When perovskite SrHfS3 (space group Pnma) is calculated with DFT-r2SCAN, the electron density-of-states effective mass is 1.03 m0, the DOS effective mass m_d* for holes is 0.81 m0, the minimum CB to CB+1 separation ΔE_min around the CBM is 0.00 eV, the m*_e along the lightest axis is 0.35 m0, the electron effective mass in the heaviest direction is 0.58 m0 and the splitting between the spin-up and spin-down conduction band minima is 0.00 eV.
We ran DFT-r2SCAN on SnSi3O8 (space group P3_221, no. 154) and found that its electron density-of-states effective mass is 0.70 m0, its DOS effective mass m_d* for holes is 10.53 m0, its minimum CB to CB+1 separation ΔE_min around the CBM is 0.87 eV, its m*_e along the lightest axis is 0.66 m0, its electron effective mass in the heaviest direction is 0.76 m0 and its splitting between the spin-up and spin-down conduction band minima is 0.00 eV.
We ran r2SCAN+U+rVV10, without spin-orbit coupling, at 300 K on K2TiHF7 (space group P2_1/m, no. 11) and found that its electron density-of-states effective mass is 47.47 m0 and its DOS effective mass m_d* for holes is 21.02 m0.
When orthorhombic perovskite SrHfO3 (space group Pnma, no. 62) is calculated with DFT-r2SCAN, the electron density-of-states effective mass is 0.88 m0, the DOS effective mass m_d* for holes is 9.92 m0, the minimum CB to CB+1 separation ΔE_min around the CBM is 0.01 eV, the m*_e along the lightest axis is 0.52 m0, the electron effective mass in the heaviest direction is 0.93 m0 and the splitting between the spin-up and spin-down conduction band minima is 0.00 eV.
We ran r2SCAN+rVV10 on MgGa2Se2S2 (space group R-3m, no. 166) and found that its electron density-of-states effective mass is 0.18 m0, its DOS effective mass m_d* for holes is 6.26 m0, its minimum CB to CB+1 separation ΔE_min around the CBM is 0.61 eV, its m*_e along the lightest axis is 0.15 m0, its electron effective mass in the heaviest direction is 0.33 m0 and its splitting between the spin-up and spin-down conduction band minima is 0.00 eV.
We ran a calculation of effective masses (r2SCAN on HSE06's structure, without spin-orbit coupling) on Bi2Ge2O7 (space group C2/m) and found that its electron density-of-states effective mass is 0.61 m0, its DOS effective mass m_d* for holes is 2.32 m0, its average effective mass of holes is 1.29 m0, its minimum CB to CB+1 separation ΔE_min around the CBM is 1.86 eV, its m*_e along the lightest axis is 0.46 m0 and its electron effective mass in the heaviest direction is 1.00 m0.
We ran r2SCAN+rVV10 on the zinc zirconium chloride ZnZrCl6 (space group P-31c, no. 163) and found that its electron density-of-states effective mass is 3.69 m0, its DOS effective mass m_d* for holes is 13.89 m0, its minimum CB to CB+1 separation ΔE_min around the CBM is 0.00 eV, its m*_e along the lightest axis is 2.81 m0, its electron effective mass in the heaviest direction is 12.04 m0 and its splitting between the spin-up and spin-down conduction band minima is 0.00 eV.
When Sr3P2O2S6 (space group P-3, no. 147) is calculated with a calculation of effective masses (r2SCAN on HSE06's structure, without spin-orbit coupling), the electron density-of-states effective mass is 1.94 m0, the DOS effective mass m_d* for holes is 6.17 m0, the average effective mass of holes is 1.99 m0, the minimum CB to CB+1 separation ΔE_min around the CBM is 0.52 eV, the m*_e along the lightest axis is 1.50 m0 and the electron effective mass in the heaviest direction is 2.28 m0.
We ran r2SCAN+rVV10 on CaY2S4 (space group Pnma) and found that its electron density-of-states effective mass is 0.59 m0, its DOS effective mass m_d* for holes is 1.31 m0, its minimum CB to CB+1 separation ΔE_min around the CBM is 0.23 eV, its m*_e along the lightest axis is 0.29 m0, its electron effective mass in the heaviest direction is 1.24 m0 and its splitting between the spin-up and spin-down conduction band minima is 0.00 eV.